Calculated properties

compound	space group	method	remark	result
Y5ScN6	C2/m	GW (G0W0 from r2SCAN)	-	calculated energy band gap 1.14 eV
Au4Pd5V	#123	r2SCAN meta-GGA	-	modulus of the V atomic spin moment with SO coupling 1.64 μ_B
InDy3S6	#58	r2SCAN meta-GGA	-	elastic stiffness C11 131 GPa; elastic stiffness C12 70.4 GPa; elastic stiffness C13 50.7 GPa; elastic stiffness C22 152 GPa; elastic stiffness C23 53.1 GPa; elastic stiffness C33 160 GPa
SrCa3Ag4	P4/mmm	r2SCAN meta-GGA	-	interband ε2 at 3 eV 4.5; interband ε2 at 5 eV 2.8
HfTiRh2	Cmcm	r2SCAN meta-GGA	-	interband ε2 at 0.5 eV 52; interband ε2 at 0.75 eV 48; interband ε2 at 1 eV 45; interband ε2 at 1.25 eV 28; interband ε2 at 1.5 eV 22; interband ε2 at 2 eV 17
Ir4La2GeAs3	#115	r2SCAN meta-GGA	-	distance between the nearest iridium and arsenic atoms 2.45 Å; distance between the nearest iridium and germanium atoms 2.47 Å; distance between the nearest lanthanum and arsenic atoms 3.26 Å
C16H24Cl4N2Pd	C2	r2SCAN+rVV10	-	distance between the nearest nitrogen and hydrogen atoms 1.03 Å; distance between the nearest hydrogen and carbon atoms 1.08 Å; nearest-neighbour C–C distance 1.39 Å; distance between the nearest hydrogen and chlorine atoms 2.25 Å; distance between the nearest palladium and chlorine atoms 2.31 Å
CaSc2S3	P-3m1	r2SCAN meta-GGA	-	elastic stiffness C11 154 GPa; elastic stiffness C12 53.5 GPa; elastic stiffness C13 56.6 GPa; elastic stiffness C33 153 GPa; elastic stiffness C44 71.2 GPa; elastic stiffness C14 25.3 GPa
zeta-Zn13Mn	-	r2SCAN meta-GGA	-	average Bader charge of Mn 0.60 e; average Bader charge of Zn -0.05 e
Zn6AuRhBa2	#225	r2SCAN meta-GGA	-	interband ε2 at 3 eV 13; interband ε2 at 5 eV 5.0
Pd5ZnSi	P4/mmm	r2SCAN meta-GGA	metallic, and in good metals electrons carry most of the heat	K/μ 3.17; longitudinal sound velocity vL 4.93 km s⁻¹; shear wave velocity 2.32 km s⁻¹; Debye velocity 2.62 km s⁻¹; Debye temperature θD 317 K; minimum lattice thermal conductivity κ_min 0.88 W/m-K
LaPtZn	P-6m2	r2SCAN meta-GGA	-	intraband plasma frequency 4.66 eV; vF,rms 5.49 ×10⁵ m/s; ρ0λ product 13.4 ×10⁻¹⁶ Ω m²; minimum plasma frequency 4.13 eV; maximum plasma frequency 4.91 eV; ρλ along the most favorable axis 12.8 ×10⁻¹⁶ Ω m²
CaLi2SiS4	#121	r2SCAN meta-GGA	-	conduction-band effective mass 0.49 m_e
SnAgSc2	#123	r2SCAN meta-GGA	-	mean atomic volume 21.2 Å^3/atom
BiNi5Y12	#71	r2SCAN meta-GGA	-	intraband plasma frequency 1.61 eV; vF,rms 1.69 ×10⁵ m/s; ρ0λ product 35.8 ×10⁻¹⁶ Ω m²; minimum plasma frequency 1.47 eV; maximum plasma frequency 1.74 eV; ρλ along the most favorable axis 31.0 ×10⁻¹⁶ Ω m²
HgZn(AsO4)(OH)	Pnma	r2SCAN meta-GGA	-	bulk elastic modulus 75 GPa
Pu2SrRb2O7	#39	r2SCAN+U	-	electric field gradient Vzz at Rb -3.25 ×10²¹ V/m²; EFG asymmetry parameter η at the Rb site 0.21; Rb quadrupolar coupling constant CQ (absolute value) 10.5 MHz; highest ν_NQR(Rb) 5.28 MHz; electric field gradient Vzz at Sr 6.02 ×10²¹ V/m²; EFG asymmetry parameter η at the Sr site 0.13
Au2SeBr3	#2	r2SCAN+rVV10	-	per-atom electron population of the occupied Au(5d) states 9.4; occupied Au 5d band center relative to the valence band maximum -3.57 eV; per-atom electron population of the occupied Se(4p) states 4.0; occupied Se 4p band center relative to the valence band maximum -3.85 eV; per-atom electron population of the occupied Br(4p) states 5.3; occupied Br 4p band center relative to the valence band maximum -2.60 eV
CoMoW2B3	#63	r2SCAN meta-GGA	-	shear modulus 218 GPa; Young's modulus of elasticity 542 GPa; Poisson ratio (ν) 0.24; ρ_calc 12.9 g cm⁻³; bulk modulus 350 GPa; universal elastic anisotropy index 0.11
Al3Ni2Ca	#191	r2SCAN meta-GGA	-	electric field gradient Vzz at Ni -1.57 ×10²¹ V/m²; EFG asymmetry parameter η at the Ni site 0.08; Ni quadrupolar coupling constant CQ (absolute value) 6.13 MHz; highest ν_NQR(Ni) 3.07 MHz
C5H6BiCl4N	#9	r2SCAN+rVV10	-	electron effective mass mn* (density of states) 12 m_e; effective DOS Nc (T = 300 K) 9.9e+20 cm⁻³; energy difference between the first and second conduction bands 0.00 eV; hole effective mass mp* 1.5 m_e; mh* (DOS) 2.2 m_e; effective density of states in the valence band at 300 K 8e+19 cm⁻³
diiron arsenide	#129	r2SCAN meta-GGA	-	interband ε2 at 3 eV 11; interband ε2 at 5 eV 9.7
In4Hf2Y	#139	r2SCAN meta-GGA	-	ΔEf -0.38 eV per atom
IrTi3N	#63	r2SCAN meta-GGA	-	shear modulus 113 GPa; Young's modulus of elasticity 290 GPa; Poisson ratio (ν) 0.28; ρ_calc 8.65 g cm⁻³; bulk modulus 217 GPa; universal elastic anisotropy index 0.15
Fe2YC2	#70	r2SCAN meta-GGA	-	distance between the nearest iron and carbon atoms 1.88 Å; distance between the nearest yttrium and carbon atoms 2.62 Å
GaPt6Si	#121	r2SCAN meta-GGA	-	Fermi-level density of states g(EF) in the presence of SOC 0.58 per eV per atom
GaZnAgSc	#216	r2SCAN meta-GGA	-	scandium 3d density of states at the Fermi energy per eV per scandium atom 0.75; silver 4d density of states at the Fermi energy per eV per silver atom 0.080; zinc 3d density of states at the Fermi energy per eV per zinc atom 0.009; gallium 4s density of states at the Fermi energy per eV per gallium atom 0.018; gallium 4p density of states at the Fermi energy per eV per gallium atom 0.30
Zn6Y2Sr	#191	r2SCAN meta-GGA	-	average Bader charge of Sr 1.30 e; average Bader charge of Y 1.64 e; average Bader charge of Zn -0.76 e
fluorobenzoic acid	#14	r2SCAN+rVV10	-	mean atomic volume 9.8 Å^3/atom
Ni2Ti6N	#12	r2SCAN meta-GGA	-	volume-normalized absorption cross section of a small nanosphere in water (400–700 nm) 14 μm²/μm³; volume-normalized absorption cross section of a small nanosphere in water (700–1350 nm) 4.3 μm²/μm³
Nb5B2P	#140	r2SCAN meta-GGA	-	niobium 4d density of states at the Fermi energy per eV per niobium atom 0.30; boron 2p density of states at the Fermi energy per eV per boron atom 0.043; phosphorus 3p density of states at the Fermi energy per eV per phosphorus atom 0.021
BaLaCrTiO6	F-43m	r2SCAN+U	-	O quadrupolar coupling constant CQ (absolute value) 2.53 MHz; highest ν_NQR(O) 0.714 MHz